First-principles data

When an As-on-P substitution in CsMn2P2 (cesium manganese phosphide) [No. 139] (x_As = 25%) is calculated with PBE, the electronic DOS in a window of about ±0.4 eV centered on the Fermi energy is 0.634 states/eV per atom, the spin polarisation near the Fermi level is -58.71 %, the M_tot per cell is 7.213 μ_B and the maximum site-projected spin moment is 1.752 μ_B. When TaWS4 (tantalum tungsten sulfide) [No. 187] (+1% biaxial strain in the (0001) plane) is calculated with PBE, the electronic DOS in a window of about ±0.4 eV centered on the Fermi energy is 0.331 states/eV per atom. When a C-on-N substitution (next to 1 Hf, 3 Ti and 2 Zr) in HfZrTi4N6 (hafnium zirconium titanium nitride) [No. 12] (x_C = 16.7%) is calculated with r2SCAN, the electronic DOS in a window of about ±0.4 eV centered on the Fermi energy is 0.351 states/eV per atom. When W3GeSi5 [Cm] is calculated with PBEsol, the electronic DOS in a window of about ±0.4 eV centered on the Fermi energy is 0.156 states/eV per atom. When a P-on-S substitution in Hf2CS [No. 166] (1/7 substitution) is calculated with PBE, the electronic DOS in a window of about ±0.4 eV centered on the Fermi energy is 0.254 states/eV per atom. When SnSi5C3Ge3 [No. 6] is calculated with LAK, the electronic DOS in a window of about ±0.4 eV centered on the Fermi energy is 0.060 states/eV per atom. When a Hf-on-Ti substitution (10-fold site) in TiZrGe2Si2 [No. 3] (x_Hf = 16.7%) is calculated with r2SCAN, the electronic DOS in a window of about ±0.4 eV centered on the Fermi energy is 0.335 states/eV per atom. We ran PBEsol on a neutral Cr-on-Ti antisite in TiCrC2 [R-3m] (28-atom cell) (remark: doubtful) and found that its electronic DOS in a window of about ±0.4 eV centered on the Fermi energy is 0.630 states/eV per atom, its spin polarisation near the Fermi level is 6.24 %, its M_tot per cell is 1.341 μ_B and its maximum site-projected spin moment is 1.310 μ_B. When a neutral P antisite on the Sb site in In2PSb [No. 160] (28-atom supercell) is calculated with PBEsol (remark: doubtful), the electronic DOS in a window of about ±0.4 eV centered on the Fermi energy is 0.053 states/eV per atom. We ran PBEsol on Hf6C5 (hafnium carbide) [No. 12] and found that its electronic DOS in a window of about ±0.4 eV centered on the Fermi energy is 0.233 states/eV per atom. We ran r2SCAN on a neutral Ti vacancy in TiSb2 (titanium diantimonide) [No. 140] (24-atom supercell) and found that its electronic DOS in a window of about ±0.4 eV centered on the Fermi energy is 0.442 states/eV per atom. When ZnGe2SiTe2 [No. 160] is calculated with LDA, the electronic DOS in a window of about ±0.4 eV centered on the Fermi energy is 0.242 states/eV per atom.